DFT results

Formula; Symmetry; Theory; Result
monoclinic BaMnFeF₇ (barium manganese iron fluoride); P2₁/c, No. 14; r2SCAN+U; "Mn NQCC (absolute value) 10.3 MHz; highest nuclear quadrupole resonance frequency of manganese 2.83 MHz; principal component of the electric field gradient at the iron site -2.02 ×10²¹ V/m²; asymmetry parameter η of the Fe EFG tensor 0.28"
tetragonal BaLa₄Cu₅O₁₂ (barium lanthanum copper oxide); P4/m, No. 83; r2SCAN+U; "La NQCC (absolute value) 71.3 MHz; highest nuclear quadrupole resonance frequency of lanthanum 14.5 MHz"
tetragonal Mn-Co-Al compound MnCoAl₂; P4/mmm, No. 123; r2SCAN; "Co NQCC (absolute value) 11.7 MHz; highest nuclear quadrupole resonance frequency of cobalt 2.50 MHz; principal component of the electric field gradient at the aluminum site -0.23 ×10²¹ V/m²; asymmetry parameter η of the Al EFG tensor 0.00; Al NQCC (absolute value) 0.812 MHz; highest nuclear quadrupole resonance frequency of aluminum 0.244 MHz"
monoclinic Cr₂TiO₈ (chromium titanium oxide); C2/c, No. 15; r2SCAN+rVV10; "Ti NQCC (absolute value) 10.7 MHz; highest nuclear quadrupole resonance frequency of titanium 2.06 MHz"
triclinic C₃H₁₁ClNOP; P-1, No. 2; r2SCAN+rVV10; "Cl NQCC (absolute value) 4.99 MHz; highest nuclear quadrupole resonance frequency of chlorine 2.55 MHz"
orthorhombic Ni₂Se₂BrCl; Pmm2, No. 25; r2SCAN+rVV10; "Cl NQCC (absolute value) 28.3 MHz; highest nuclear quadrupole resonance frequency of chlorine 14.1 MHz"
rhombohedral Li₄RuH₆ (lithium ruthenium hydride); R-3c, No. 167; r2SCAN; "H NQCC (absolute value) 0.064 MHz; highest nuclear quadrupole resonance frequency of hydrogen 0.050 MHz"
orthorhombic Hf-Zr-Ni compound HfZr₃Ni₂; Fmm2, No. 42; r2SCAN; "Ni NQCC (absolute value) 5.20 MHz; highest nuclear quadrupole resonance frequency of nickel 2.92 MHz"